Computed values

Within harmonic transition-state theory on r²SCAN+rVV10//rev-vdW-DF2, Mo((CH3)3CN)2(N(CH3)2)2* dissociating to Mo((CH3)3CN)2(N(CH3)2)* + N(CH3)2* on Mo(321) with θ(O) = 7.8 nm⁻² (slab cell with a surface area of 1.67 nm²) (remark: the same calculation in rev-vdW-DF2 missed its lab check on clean surfaces' barriers; the layer rearranges into a higher form than its reference, and a lower one may exist; may be too fast, as any rise to the separated fragments isn't counted) is found to have a log10 of the reaction probability per collision from the gas (300 °C, if the layer doesn't block it) of 0.0.

The reaction Si-H* + MgCp2 → Si-Mg(C5H5)* + CpH (ligand exchange on a hydrogen-ended surface) on H:Si0.5Ge0.5(100)-2×1 (two H per dimer, one on each atom) (in-plane supercell area 1.22 nm²) was studied in transition-state theory on HSE06-D3(BJ)//r²SCAN+rVV10 (remark: not checked against measurements; one random arrangement of the alloy), where its log10 of the rate constant of crossing the barrier in s⁻¹ (from the adsorbed state, 100 °C) equals -3.0, its log10 of the rate constant of crossing the barrier in s⁻¹ (from the adsorbed state, 200 °C) equals 0.3, its log10 of the rate constant of crossing the barrier in s⁻¹ (from the adsorbed state, 300 °C) equals 2.5 and its log10 of the rate constant of crossing the barrier in s⁻¹ (from the adsorbed state, 400 °C) equals 4.1.